First-principles data

LaPt2Si (space group R-3m), on the lattice of LaNi2Si by PBE → density of states within about 0.2 eV of the Fermi level 0.450 states/eV per atom, mean Fermi velocity 6.497 10⁵ m/s
Cr4AlSnC2 (space group P-6m2), +2.4% biaxial strain in the (0001) plane, other dimensions held by PBE → density of states within about 0.2 eV of the Fermi level 0.725 states/eV per atom, spin polarisation near the Fermi level 22.38 %, largest spin moment on one atom 1.373 μB
alpha-elemental tin by r2SCAN → density of states within about 0.2 eV of the Fermi level 0.030 states/eV per atom, shear modulus (Hill average) 25.34 GPa, Young's modulus (Hill average) 63.54 GPa, elastic constant C11 66.86 GPa, elastic constant C12 31.13 GPa, elastic constant C44 32.02 GPa [experiment: C11 = 69 GPa (semiconducting form), C12 = 29.3 GPa (semiconducting form), C44 = 36.2 GPa (gray tin, 300 K); Sn (I41/amd): shear modulus = 20 GPa, Young's modulus = 55 GPa (polycrystal, rolled)]
tetragonal ordered Ti₀.₅Hf₀.₅C (space group No. 123) by PBE → density of states within about 0.2 eV of the Fermi level 0.146 states/eV per atom, shear modulus (Hill average) 177.1 GPa, Young's modulus (Hill average) 426.1 GPa, elastic constant C11 469.5 GPa, elastic constant C12 140.2 GPa, elastic constant C13 106.0 GPa
Fe2ZrSi2 (space group I4/mmm), +2.4% biaxial strain in the (001) plane by rev-vdW-DF2 → density of states within about 0.2 eV of the Fermi level 0.547 states/eV per atom, mean in-plane stress, positive in tension 6.593 GPa
kappa-Co3AlC (space group Pm-3m), +4.5% shear strain between [110] and [001] by r2SCAN (remark: doubtful) → density of states within about 0.2 eV of the Fermi level 0.496 states/eV per atom
trigonal Pb₃Si₂C₃ (space group No. 156) by rev-vdW-DF2 → density of states within about 0.2 eV of the Fermi level 0.335 states/eV per atom
AuSb2 (space group Fm-3m) by LDA (remark: doubtful) → density of states within about 0.2 eV of the Fermi level 0.318 states/eV per atom
NiAs-type BiPt (space group No. 194) by PBEsol → density of states within about 0.2 eV of the Fermi level 0.462 states/eV per atom
tetragonal RuIrCuPt (space group No. 99) by RPBE → density of states within about 0.2 eV of the Fermi level 0.720 states/eV per atom, mean Fermi velocity 4.509 10⁵ m/s
orthorhombic Ir₅PdGe₂Si (space group No. 38), under 3 GPa pressure by TPSS → density of states within about 0.2 eV of the Fermi level 0.925 states/eV per atom
orthorhombic TiNb (space group No. 65), biaxially strained by +1% in the (010) plane by PBE → density of states within about 0.2 eV of the Fermi level 1.755 states/eV per atom, mean Fermi velocity 3.526 10⁵ m/s, energy relative to the unstrained cell 1.355 meV/atom, mean in-plane stress, positive in tension 1.575 GPa
MnFePd3Ni3 (space group P-4m2), +0.5% uniaxial strain along [110] by PBEsol → density of states within about 0.2 eV of the Fermi level 0.689 states/eV per atom, spin polarisation near the Fermi level -54.64 %, largest spin moment on one atom 3.676 μB
SnNb₂S₆, two-dimensional structure by PBEsol (remark: doubtful) → density of states within about 0.2 eV of the Fermi level 0.243 states/eV per atom
tetragonal ordered Pt₃Ga₀.₅Al₀.₅ (space group No. 123), under 1.5 GPa pressure by r2SCAN → density of states within about 0.2 eV of the Fermi level 0.626 states/eV per atom
WReSSe3 (space group P3m1), at 4 GPa by PBEsol → density of states within about 0.2 eV of the Fermi level 0.478 states/eV per atom, largest spin moment on one atom 0.000 μB
Pt2PdNiSi4 (space group Pm), at 10 GPa by LDA → density of states within about 0.2 eV of the Fermi level 0.276 states/eV per atom
Pd2Si (space group P63/mmc), at 4.5 GPa by SCAN → density of states within about 0.2 eV of the Fermi level 0.420 states/eV per atom
Pt3PdGeSi3 (space group Pm), -3% biaxial strain in the (010) plane by PBEsol → density of states within about 0.2 eV of the Fermi level 0.229 states/eV per atom, energy relative to the unstrained cell 17.12 meV/atom, mean in-plane stress, positive in tension -6.014 GPa
cubic ordered Si₀.₅Sn₀.₅ (space group No. 225) by LDA (VWN) → density of states within about 0.2 eV of the Fermi level 0.532 states/eV per atom, mean Fermi velocity 12.81 10⁵ m/s
CSi3 (space group P3m1), +1% biaxial strain in the (0001) plane by r2SCAN → density of states within about 0.2 eV of the Fermi level 0.136 states/eV per atom, energy relative to the unstrained cell 1.912 meV/atom, mean in-plane stress, positive in tension 2.215 GPa
CrNbS4 (space group P-6m2) by rVV10 (remark: doubtful) → density of states within about 0.2 eV of the Fermi level 0.498 states/eV per atom, shear modulus (Hill average) 26.03 GPa, Young's modulus (Hill average) 67.19 GPa, elastic constant C11 173.2 GPa, elastic constant C12 57.62 GPa, elastic constant C13 12.18 GPa
Fe2Au3Ni3 (space group Pmmm) by LDA → density of states within about 0.2 eV of the Fermi level 1.289 states/eV per atom, spin polarisation near the Fermi level -75.67 %, largest spin moment on one atom 2.845 μB
orthorhombic Fe₃Co₂Ni (space group No. 65) by PBEsol → density of states within about 0.2 eV of the Fermi level 0.937 states/eV per atom, spin polarisation near the Fermi level -69.87 %, largest spin moment on one atom 2.657 μB